Computed values

formula  space group  system  method  result
V$_{2}$InN  #194  no spin  r2SCAN  formation energy per atom -0.7 eV atom⁻¹
Zr$_{2}$TiAl  #225  -  PBE  magnetization M 0.0 μ_B/atom
PbAuF$_{8}$  #1  -  r2SCAN  density ρ 6.63 g cm⁻³; signed distance to the hull of all other phases (positive above) 24 meV atom⁻¹; crystal binding energy relative to isolated atoms 2.84 eV atom⁻¹
Na$_{4}$Cr$_{3}$O$_{6}$  #166  -  r2SCAN  magnetization M 0.0 μ_B/atom
AgSn$_{3}$Te$_{4}$  #221  -  r2SCAN+rVV10  magnetization M 0.0 μ_B/atom
Cr$_{3}$Re$_{2}$  #139  -  PBE  average volume per atom 13 Å^3/atom
Mn$_{2}$FeCo$_{2}$  #139  -  r2SCAN  magnetization M 0.0 μ_B/atom
NiTa$_{2}$O$_{6}$  #71  no spin  PBE  density ρ 8.04 g cm⁻³; crystal binding energy relative to isolated atoms 6.71 eV atom⁻¹; total DOS at the Fermi energy 0.18 per eV per atom
Sc$_{2}$NiSn$_{6}$  #65  -  r2SCAN  magnetization M 0.0 μ_B/atom
double perovskite Ba$_{2}$LuSbO$_{6}$  -  -  r2SCAN  formation energy per atom -3.0 eV atom⁻¹
Cs2CrS2  Ibam  -  r2SCAN+rVV10  average volume per atom 32 Å^3/atom
elpasolite Cs$_{2}$KInF$_{6}$  #225  -  PBE  magnetization M 0.0 μ_B/atom
BaAgSb  #194  -  r2SCAN+rVV10  density ρ 6.52 g cm⁻³; signed distance to the hull of all other phases (positive above) -107 meV atom⁻¹; crystal binding energy relative to isolated atoms 3.66 eV atom⁻¹
ScCrF6  P21/c  -  r2SCAN+U  computed E$_{g}$^dir 3.88 eV
GdSb$_{2}$O$_{4}$Cl  #123  -  r2SCAN+rVV10  density ρ 6.64 g cm⁻³; crystal binding energy relative to isolated atoms 5.05 eV atom⁻¹
NaYI2F2  Pmma  -  HSE06+D3  formation energy per atom -2.7 eV atom⁻¹